Compound & Symmetry & System & Theory & Remark & Result \\
\hline
ordered Hf$_{0.5}$Zr$_{0.5}$O$_{2}$ & P$\bar{1}$ & O-site Si (SiO), ordered alloy, Wyckoff position 2i with 1 Hf, 2 Zr and 1 O neighbors at an average distance of 2.20 Å, most favorable growth conditions for this defect, Δμ_Si = -0.02 eV, Δμ_O = -4.64 eV & r2SCAN with HSE06 band edges & an unsure finite-size correction; not checked against measurements & formation energy with Fermi level at valence band top (charge +6) -14.57 eV; formation energy with Fermi level at valence band top (charge +5) -11.54 eV; formation energy with Fermi level at valence band top (charge +4) -9.60 eV; formation energy with Fermi level in mid gap 1.16 eV \\
zircon-type HfSiO$_{4}$ & - & Al interstitial defect (Al$_{i}$), growth conditions chosen to minimise the dopant's formation energy, Al chemical potential -1.29 eV referenced to the element & r2SCAN with HSE06 band edges & a lower state may be missing; not checked against measurements & formation energy with Fermi level at valence band top (charge +2) -2.67 eV; formation energy with Fermi level at valence band top (charge +1) 1.22 eV; formation energy with Fermi level at valence band top (charge 0) 7.64 eV; formation energy with Fermi level at valence band top (charge -2) 19.37 eV \\
cubic BAs & F$\bar{4}$3m & B-site P (PB), dopant-favourable growth limit, (Δμ_P, Δμ_B) = (-0.82, -0.24) eV with respect to the elements & r2SCAN with HSE06 band edges & not checked against measurements & formation energy with Fermi level at valence band top (charge +2) 2.13 eV; formation energy with Fermi level at valence band top (charge +1) 3.03 eV; formation energy with Fermi level at valence band top (charge 0) 4.40 eV; formation energy with Fermi level in mid gap 3.95 eV \\
BN & F-43m & Co on B's site, in the growth that favours it most, with chemical potentials relative to the elements of 0 eV for Co and -1.6 eV for B & r2SCAN with HSE06 band edges & not checked against measurements & formation energy with Fermi level at valence band top (charge +2) 3.19 eV; formation energy with Fermi level at valence band top (charge +1) 3.80 eV; formation energy with Fermi level at valence band top (charge 0) 5.41 eV; formation energy with Fermi level at valence band top (charge -1) 8.08 eV; formation energy with Fermi level at valence band top (charge -2) 14.00 eV; formation energy with Fermi level in mid gap 5.18 eV \\
HfO2 & P42/nmc & Si on Hf's site, in the growth that favours it most, with chemical potentials relative to the elements of 0 eV for Si and -1.82 eV for Hf & r2SCAN with HSE06 band edges & not checked against measurements & formation energy with Fermi level at valence band top (charge +3) -2.21 eV; formation energy with Fermi level at valence band top (charge +2) -0.79 eV; formation energy with Fermi level at valence band top (charge 0) 1.60 eV; formation energy with Fermi level in mid gap 1.60 eV \\
Zn2SnO4 & P4122 & Y on Zn's site, on the 4c site with 4 O neighbours at a mean 1.99 Å, with chemical potentials relative to the elements of 0 eV for Y and 0 eV for Zn & r2SCAN with HSE06 band edges + a hydrogenic model with r2SCAN's band mass & not checked against measurements & formation energy with Fermi level at valence band top (charge 0) -3.94 eV \\
4H-SiC & - & C-site Ga (GaC), site 2b, first shell 4 × Si at 1.88 Å on average, in the dopant's best-case growth limit, with Ga at 0 eV and C at -0.59 eV versus their elemental reference phases & r2SCAN with HSE06 band edges & not converged with the cell's size; not checked against measurements & formation energy with Fermi level at valence band top (charge +2) 3.98 eV; formation energy with Fermi level at valence band top (charge +1) 4.70 eV; formation energy with Fermi level at valence band top (charge 0) 6.02 eV; formation energy with Fermi level at valence band top (charge -1) 7.82 eV; formation energy with Fermi level in mid gap 6.02 eV \\
orthorhombic perovskite PbZrO$_{3}$ & Pbam & Pb-site Cd (CdPb), at the 4h position surrounded by 8 O atoms at 2.73 Å on average, optimal growth conditions for incorporation there, with Cd and Pb chemical potentials of -1.42 and -1.39 eV referenced to the pure elements & r2SCAN with HSE06 band edges & not checked against measurements & formation energy with Fermi level at valence band top (charge 0) 0.63 eV; formation energy with Fermi level at valence band top (charge -1) 3.86 eV; formation energy with Fermi level at valence band top (charge -2) 6.76 eV; formation energy with Fermi level in mid gap 0.63 eV \\
tetragonal BaTiO3 & P4mm & W on Ti's site, in the growth that favours it most, with chemical potentials relative to the elements of 0 eV for W and -3.43 eV for Ti & r2SCAN with HSE06 band edges & the perfect host is probably unstable at 0 K; not checked against measurements & formation energy with Fermi level at valence band top (charge +2) -5.80 eV; formation energy with Fermi level in mid gap -2.50 eV \\
GeAsSe & Pnna & N interstitial defect (N$_{i}$), growth conditions chosen to minimise the dopant's formation energy, N chemical potential -1.03 eV referenced to the element & r2SCAN+rVV10 with HSE06 band edges & a lower state may be missing; not checked against measurements & formation energy with Fermi level at valence band top (charge +3) 2.16 eV; formation energy with Fermi level at valence band top (charge +1) 2.15 eV; formation energy with Fermi level at valence band top (charge 0) 2.78 eV; formation energy with Fermi level at valence band top (charge -1) 4.25 eV; formation energy with Fermi level at valence band top (charge -3) 9.05 eV; formation energy with Fermi level in mid gap 2.78 eV \\
ZnInGaO$_{4}$ & R3m & In-site Ce (CeIn), dopant-favourable growth limit, (Δμ_Ce, Δμ_In) = (-5.03, -0.02) eV with respect to the elements & r2SCAN with HSE06 band edges & not checked against measurements & formation energy with Fermi level at valence band top (charge +1) -1.76 eV; formation energy with Fermi level in mid gap -0.25 eV \\
bixbyite Dy$_{2}$O$_{3}$ & - & Dy-site Hf (HfDy), 8a site, 6-fold coordinated by O, average neighbour distance 2.28 Å, at the chemical potentials giving the lowest formation energy, μ_Hf = -0.04 eV and μ_Dy = -0.77 eV referenced to the elements & r2SCAN with HSE06 band edges & a lower state may be missing; the guest's 4f shell is frozen; not checked against measurements & formation energy with Fermi level at valence band top (charge +1) -4.44 eV; formation energy with Fermi level at valence band top (charge -1) 6.29 eV; formation energy with Fermi level in mid gap -1.72 eV \\
YAl3N4 & Cm & interstitial Co, an ordered alloy, with the pure elements as reservoirs & HSE06 & a lower state may be missing; a hybrid suits this metal reservoir poorly; not checked against measurements & formation energy with Fermi level at valence band top (charge -1) 5.94 eV \\
InAl7N8 & Cm & B on N's site, an ordered alloy, on the 2a site with 4 Al neighbours at a mean 1.94 Å, with chemical potentials relative to the elements of -2.55 eV for B and -0.2 eV for N & r2SCAN with HSE06 band edges & not checked against measurements & formation energy with Fermi level at valence band top (charge +2) 5.89 eV; formation energy with Fermi level at valence band top (charge +1) 7.09 eV; formation energy with Fermi level at valence band top (charge 0) 8.98 eV; formation energy with Fermi level at valence band top (charge -1) 11.67 eV; formation energy with Fermi level at valence band top (charge -2) 15.21 eV; formation energy with Fermi level in mid gap 8.98 eV \\
α-GaN & - & Ga-site Sn (SnGa), dopant-favourable growth limit, (Δμ_Sn, Δμ_Ga) = (0, -0.27) eV with respect to the elements & r2SCAN with HSE06 band edges & not checked against measurements & formation energy with Fermi level at valence band top (charge +1) -0.35 eV; formation energy with Fermi level in mid gap 1.26 eV \\
ferroelectric LiTaO$_{3}$ & R3c & F interstitial defect (F$_{i}$), chemical potentials referenced to the elemental phases & HSE06 & a lower state may be missing; the guest may have taken a host atom's site; not checked against measurements & formation energy with Fermi level at valence band top (charge +3) -5.41 eV; formation energy with Fermi level at valence band top (charge +2) -4.00 eV; formation energy with Fermi level at valence band top (charge +1) -2.44 eV \\
paratellurite (TeO$_{2}$) & - & N interstitial defect (N$_{i}$), growth conditions chosen to minimise the dopant's formation energy, N chemical potential -1.03 eV referenced to the element & r2SCAN with HSE06 band edges & a lower state may be missing; not checked against measurements & formation energy with Fermi level at valence band top (charge +3) -0.28 eV; formation energy with Fermi level at valence band top (charge +2) 1.55 eV; formation energy with Fermi level at valence band top (charge +1) 3.18 eV; formation energy with Fermi level at valence band top (charge 0) 4.80 eV; formation energy with Fermi level at valence band top (charge -2) 10.12 eV; formation energy with Fermi level at valence band top (charge -3) 11.66 eV \\
2H-MoS$_{2}$ & P6$_{3}$/mmc & Mo-site Li (LiMo), dopant-favourable growth limit, (Δμ_Li, Δμ_Mo) = (-2.27, -2.97) eV with respect to the elements & r2SCAN+rVV10 with HSE06 band edges & a lower state may be missing; an unsure finite-size correction; not checked against measurements & formation energy with Fermi level at valence band top (charge -3) 6.56 eV \\
alpha-Al$_{2}$O$_{3}$ & - & Al-site C (CAl), dopant-favourable growth limit, (Δμ_C, Δμ_Al) = (0, -5.2) eV with respect to the elements & r2SCAN with HSE06 band edges & not checked against measurements & formation energy with Fermi level at valence band top (charge +1) 0.03 eV; formation energy with Fermi level at valence band top (charge 0) 4.54 eV; formation energy with Fermi level at valence band top (charge -1) 10.09 eV; formation energy with Fermi level at valence band top (charge -2) 15.96 eV; formation energy with Fermi level in mid gap 4.08 eV \\
cubic InP & F$\bar{4}$3m & Pd interstitial defect (Pd$_{i}$), growth conditions chosen to minimise the dopant's formation energy, Pd chemical potential -0.83 eV referenced to the element & r2SCAN+rVV10 with HSE06 band edges & a lower state may be missing; not checked against measurements & formation energy with Fermi level at valence band top (charge +1) 1.38 eV; formation energy with Fermi level at valence band top (charge 0) 1.64 eV; formation energy with Fermi level in mid gap 1.64 eV \\
diamond cubic Si & - & Ce on a lattice site (CeSi), dopant-favourable growth limit, (Δμ_Ce, Δμ_Si) = (-2.05, 0) eV with respect to the elements & r2SCAN with HSE06 band edges & not converged with the cell's size; not checked against measurements & formation energy with Fermi level at valence band top (charge +2) 4.30 eV; formation energy with Fermi level at valence band top (charge +1) 3.92 eV; formation energy with Fermi level at valence band top (charge 0) 4.58 eV; formation energy with Fermi level at valence band top (charge -1) 5.37 eV; formation energy with Fermi level at valence band top (charge -2) 7.11 eV; formation energy with Fermi level in mid gap 4.49 eV \\
ordered Sc$_{0.125}$Al$_{0.875}$N & Cm & N-site H (HN), ordered alloy, Wyckoff position 4b coordinated by 3 Al and 1 Sc atoms at 1.91 Å on average, in the growth limit that minimizes the defect formation energy, with H and N chemical potentials of -0.71 and -3.05 eV referenced to the pure elements & r2SCAN with HSE06 band edges & the host itself is unstable; the chemical potentials are unsure; not checked against measurements & formation energy with Fermi level at valence band top (charge +2) -3.57 eV; formation energy with Fermi level at valence band top (charge +1) -0.69 eV; formation energy with Fermi level at valence band top (charge 0) 2.48 eV; formation energy with Fermi level at valence band top (charge -1) 6.64 eV; formation energy with Fermi level at valence band top (charge -2) 11.54 eV; formation energy with Fermi level in mid gap 1.78 eV \\
As$_{2}$Se$_{3}$ & C2/m & Se-site Ge (GeSe), 4i Wyckoff site, 3 As neighbours, mean distance 2.64 Å, most favourable growth conditions, Δμ_Ge = -0.49 eV and Δμ_Se = -0.2 eV relative to the elemental phases & r2SCAN+rVV10 with HSE06 band edges & a lower state may be missing; not checked against measurements & formation energy with Fermi level at valence band top (charge 0) 1.66 eV; formation energy with Fermi level at valence band top (charge -1) 2.44 eV; formation energy with Fermi level at valence band top (charge -2) 2.65 eV; formation energy with Fermi level in mid gap 1.59 eV \\
B-Ta$_{2}$O$_{5}$ & - & Mo interstitial defect (Mo$_{i}$), growth conditions chosen to minimise the dopant's formation energy, Mo chemical potential 0 eV referenced to the element & r2SCAN with HSE06 band edges & a lower state may be missing; an unsure finite-size correction; not checked against measurements & formation energy with Fermi level at valence band top (charge +6) -15.20 eV; formation energy with Fermi level at valence band top (charge +5) -13.20 eV; formation energy with Fermi level at valence band top (charge +4) -10.88 eV; formation energy with Fermi level in mid gap -1.40 eV \\
ferroelectric LiNbO$_{3}$ & - & O-site C (CO), dopant-favourable growth limit, (Δμ_C, Δμ_O) = (0, -3.56) eV with respect to the elements & r2SCAN with HSE06 band edges & not checked against measurements & formation energy with Fermi level at valence band top (charge -2) 10.86 eV \\
ZrO$_{2}$ & Pca2$_{1}$ & Zr-site K (KZr), dopant-favourable growth limit, (Δμ_K, Δμ_Zr) = (-2.23, -8.99) eV with respect to the elements & r2SCAN with HSE06 band edges & not checked against measurements & formation energy with Fermi level at valence band top (charge +3) 3.34 eV; formation energy with Fermi level at valence band top (charge +2) 4.31 eV; formation energy with Fermi level at valence band top (charge 0) 5.70 eV; formation energy with Fermi level at valence band top (charge -1) 6.82 eV; formation energy with Fermi level at valence band top (charge -3) 9.84 eV; formation energy with Fermi level in mid gap 1.59 eV \\
Si2ON2 & Cmc21 & P on N's site, in the growth that favours it most, with chemical potentials relative to the elements of -0.11 eV for P and -2.11 eV for N & r2SCAN with HSE06 band edges & not converged with the cell's size; an unsure finite-size correction; not checked against measurements & formation energy with Fermi level at valence band top (charge +2) 1.42 eV \\
rutile SnO$_{2}$ & P4$_{2}$/mnm & Pt interstitial defect (Pt$_{i}$), growth conditions chosen to minimise the dopant's formation energy, Pt chemical potential 0 eV referenced to the element & r2SCAN with HSE06 band edges & a lower state may be missing; not checked against measurements & formation energy with Fermi level at valence band top (charge +2) 0.41 eV \\
β-Si3N4 & P63/m & interstitial P, in the growth that favours it most, with chemical potentials relative to the elements of 0 eV for P & r2SCAN with HSE06 band edges & a lower state may be missing; an unsure finite-size correction; not checked against measurements & formation energy with Fermi level at valence band top (charge +3) 1.94 eV \\
c-BP & - & Cu interstitial defect (Cu$_{i}$), growth conditions chosen to minimise the dopant's formation energy, Cu chemical potential 0 eV referenced to the element & r2SCAN with HSE06 band edges + a hydrogenic model with r2SCAN's band mass & a lower state may be missing; not checked against measurements & formation energy with Fermi level at valence band top (charge 0) 4.93 eV \\
α-Ga2O3 & R-3c & interstitial Ta, in the growth that favours it most, with chemical potentials relative to the elements of -2.61 eV for Ta & r2SCAN with HSE06 band edges & a lower state may be missing; an unsure finite-size correction; not checked against measurements & formation energy with Fermi level at valence band top (charge +5) -10.65 eV; formation energy with Fermi level at valence band top (charge +4) -7.50 eV; formation energy with Fermi level at valence band top (charge +3) -4.38 eV; formation energy with Fermi level in mid gap 0.94 eV \\
C-type Y$_{2}$O$_{3}$ & - & Pd interstitial defect (Pd$_{i}$), growth conditions chosen to minimise the dopant's formation energy, Pd chemical potential 0 eV referenced to the element & r2SCAN with HSE06 band edges & a lower state may be missing; not checked against measurements & formation energy with Fermi level at valence band top (charge -4) 24.91 eV; formation energy with Fermi level in mid gap 3.66 eV \\